DFT results

With LDA, we obtain for Rh2As2SeS [P21] (remark: doubtful: it includes the strain energy of another functional's geometry) an energy of mixing from RhAsS and RhAsSe in the P213 structure of 12.43 meV/atom.